Calculated properties

At the PET-OMAD-S (machine-learned potential) level, NaAuTe in #194 shows a formation energy of -0.5 eV per atom. According to LDA, NaTlO<sub>2</sub> in #166 has a formation energy of -1.3 eV per atom. According to WC, K<sub>2</sub>SrC<sub>2</sub>O<sub>6</sub> in #166 (remark: doubtful: it includes the strain energy of another functional's geometry) has a formation energy of -2.1 eV per atom. According to GGA-PBEsol, GaAl<sub>2</sub>PAs<sub>2</sub> in #156 has a formation energy of -0.4 eV per atom. According to LAK, V3S2 in R32 (remark: doubtful: it includes the strain energy of another functional's geometry) has a formation energy of -0.4 eV per atom. At the PBE+SOC level, Cu4BrCl3 in P-43m (remark: doubtful: it includes the strain energy of another functional's geometry) shows a formation energy of -0.4 eV per atom. At the GGA-PBEsol level, Hf<sub>2</sub>CP in #164 shows a formation energy of -1.0 eV per atom. According to GGA-PBEsol, ordered RbI<sub>0.75</sub>Br<sub>0.25</sub> in #221 has a formation energy of -1.7 eV per atom.